DFT results

Q: What does r²SCAN give for Ga2Zr3(201) in P4/mbm (Ga-terminated, with Zr beneath)?
A: The displacement of surface gallium atoms away from the middle of the slab is 0.04 Å.